TlLaNa2I6 (R3, #146) (3 GPa) was studied in DFT-PBEsol, where its lowest optical phonon at the zone centre (negative if imaginary) equals 20.56 cm⁻¹, its mean electronic relative permittivity equals 4.876, its long-wavelength refractive index (mean over directions) equals 2.208 and its birefringence (extraordinary less ordinary index) equals -0.014.
Ga2Au2YMg (P-3m1, #164) was studied in r²SCAN+rVV10, where its density of states within about 0.2 eV of the Fermi level equals 0.430 states/eV per atom.
Within HSEsol, ZnGaFe4 (P-1, #2) is found to have a computed band gap of 0.00 eV.
NbTaSrBa3O9 (P3m1, #156) was studied in DFT-r2SCAN, where its volume equals 15.6 Å³ per atom.
Within optB88-vdW, Sr4SbPBr2 (I-4m2, #119) is found to have a longitudinal speed of sound in a polycrystal of 3.765 km/s, a transverse speed of sound in a polycrystal of 2.215 km/s and an elastic Debye temperature of 225.1 K.
Within DFT (LDA), Ge2As2Te5 (P-3m1, #164) (-2.25% [11-20] uniaxial strain, lateral dimensions fixed) is found to have a lowest optical phonon at the zone centre (negative if imaginary) of -47.95 cm⁻¹.
Within DFT-r2SCAN, NiB (P63/mmc) is found to have a resistivity from phonons at 300 K (in the basal plane) of 15.61 μΩ cm, a resistivity from phonons at 300 K (along c) of 17.48 μΩ cm, an electron-phonon coupling constant λ of 0.515 and an electrons' mean free path at 300 K of 4.825 nm. In the lab, NiB (Cmcm) shows a resistivity of 50 μΩ cm (298 K).
Within MACE-MPA-0 (machine-learned potential), MgLi2Br4 (Cmmm, #65) is found to have a lowest optical phonon at the zone centre (negative if imaginary) of 59.00 cm⁻¹.
Ca3MgO (Pm-3m) was studied in AM05, where its formation energy equals -1.20 eV per atom.
CuIn2Co (P4/mmm, #123) was studied in DFT-PBEsol (remark: not the ground state), where its lowest optical phonon at the zone centre (negative if imaginary) equals 102.4 cm⁻¹.
Within AK13, In4S4TeSe (Imm2, #44) is found to have an electron effective mass of 0.62 electron masses.
Within MACE-MPA-0+D3(BJ) (machine-learned potential), Zn2CdCaS4 (Amm2, #38) is found to have a bulk modulus of 58 GPa.
PbSbO2Br (I4mm, #107) was studied in DFT-r2SCAN, where its formation energy equals -1.36 eV per atom.
Al2Be2Si2P5N (P1, #1) (-3.6% [100] uniaxial strain, lateral dimensions fixed) was studied in M08-HX, where its computed band gap equals 3.61 eV.
PtGe2 (Pnnm, #58) (uniaxially strained by +3.6% along [001]) was studied in r²SCAN+SOC, where its density of states within about 0.2 eV of the Fermi level equals 0.422 states/eV per atom.
Ga4InAgS4Se4 (P-42m, #111) (strained +1.5% in shear between [110] and [001]) was studied in r²SCAN+D4, where its energy relative to the unstrained cell equals 0.310 meV/atom and its shear stress equals 0.279 GPa.
Within DFT-r2SCAN, MgLaPdSi2 (I-4m2) is found to have a phonon-limited resistivity at 300 K of 16.8 μΩ cm.
Ba2SnS4 (Ama2) was studied in DFT-PBEsol, where its electron effective mass equals 0.47 electron masses.
Within SevenNet-0 (machine-learned potential), CaBa3 (P-6m2, #187) is found to have a formation energy of -0.03 eV per atom.
ZrNb3Pd4Ga4 (Cm) was studied in DFT-PBEsol, where its longitudinal speed of sound in a polycrystal equals 5.301 km/s, its transverse speed of sound in a polycrystal equals 2.713 km/s and its elastic Debye temperature equals 362.8 K.
Within DFT-r2SCAN, Y2SSe2 (C2/m, #12) is found to have a density of 4.391 g/cm³, a mean distance to the nearest neighbour of 2.781 Å, a lattice constant a of 6.959 Å, a lattice constant b of 12.20 Å, a lattice constant c of 6.862 Å and a β of the conventional cell of 107.2 °.
Within DFT-PBEsol, Y3LaTe4F4 (P2/m, #10) is found to have a shear modulus (Hill average) of 19.89 GPa, a Young's modulus (Hill average) of 53.64 GPa, a highest zone-centre vibration of the computed cell of 399.0 cm⁻¹, a Poisson's ratio (Hill average) of 0.349, a longitudinal speed of sound in a polycrystal of 3.906 km/s and a transverse speed of sound in a polycrystal of 1.883 km/s.
Within DFT-r2SCAN, InLiTe2 (P-3m1, #164) (remark: without LO-TO splitting) is found to have a highest zone-center phonon of 235 cm⁻¹.
TiTa2CN2 (P3m1) was studied in DFT-HSE06, where its magnetic moment equals 0.05 μB per atom.
Within DFT-r2SCAN, Au2YGe2 (I4/mmm, #139) (cell parameters taken from YPd2Ge2) is found to have a density of states within about 0.2 eV of the Fermi level of 0.227 states/eV per atom.
Within DFT-r2SCAN, Mo2NbSi6 (C222, #21) ((001)-plane biaxial strain: +1%) is found to have a volume of 13.9 Å³ per atom.
Within vdW-DF2, Ga2Cu2YLa (P-3m1, #164) (cell parameters taken from LaYCu2Si2) is found to have a density of states within about 0.2 eV of the Fermi level of 0.932 states/eV per atom.
Within B3LYP, AlSc3N4 (Pm-3m, #221) (uniaxially strained by -2.25% along [001]) is found to have a computed band gap of 1.80 eV.
CuZn2CoMg2 (C2/m, #12) was studied in DFT-PBEsol (remark: without LO-TO splitting), where its highest zone-center phonon equals 319 cm⁻¹.
K2Rb3CsAs2 (P3m1, #156) (+2% [0001] uniaxial strain, lateral dimensions fixed) was studied in DFT (LDA), where its density of states within about 0.2 eV of the Fermi level equals 0.654 states/eV per atom.
Within HSE06+BSE, RbCsTeF6 (P3, #143) ((0001)-plane biaxial strain: -1%) is found to have a binding energy of the lowest direct exciton of 2.127 eV, an energy of the lowest bright exciton of 4.044 eV and a refractive index at 589 nm with excitons of 1.693.
CsKAuBi (Ama2) was studied in DFT-PBEsol, where its volume equals 38.8 Å³ per atom.